[HSE06] dicalcium aluminate in Ima2: theoretical band gap = 5.30 eV